First-principles data

| Compound | System | Functional | Remark | In 3d binding energy relative to the average for indium in the defect-free film [eV] |
|---|---|---|---|---|
| amorphous In-Ga mixed oxide with a molar In-to-Ga ratio of 3:1 | In atom (with a share of the trapped electrons; neighbours O at 2.08, 2.18 and 2.24 Å; nearest metal In at 2.97 Å; 1.56 Å from the defect) at an O vacancy (charge 0; the missing O was bonded to 3 In; nearest metals In at 1.6 Å, In at 2.2 Å, In at 2.6 Å, In at 2.8 Å and Ga at 3.0 Å) | LAK ΔSCF on r²SCAN geometries | not checked against measurements; a learned potential made the glass | -0.06 |